Calculated properties

Formula & Space group & System & Functional & Softest optical mode frequency at q = 0 (negative if unstable) [cm-1] \\
\hline
orthorhombic CMo & Cmcm, no. 63 & at 12 GPa & DFT-HSE06 & 140.4 \\